DFT results

[transition-state theory on r2SCAN+rVV10 (no better than guessing on published processes)] bare TiN(100) versus amorphous Si3N4 with 4.3 NH2 and 4.3 NH per nm², initial uptake of tricarbonyl(trimethylenemethane)ruthenium after the inhibitor butyltrihydroxysilane (100 Pa; a full layer wherever it stays), precursor at 10 Pa (remark: this method missed its lab check on sticking probabilities; first steps on ideal surfaces, not a film's selectivity; one patch of a glass that a learned potential made; the slab has a lower form; this approach missed its lab check on selectivity; uptake on Si3N4 is rough; uptake on TiN(100) may be too low): base-10 logarithm of the TiN(100)-to-Si3N4 uptake rate ratio at 150 °C = -75.4, base-10 logarithm of the TiN(100)-to-Si3N4 uptake rate ratio at 250 °C = -61.4, base-10 logarithm of the TiN(100)-to-Si3N4 uptake rate ratio at 350 °C = -51.9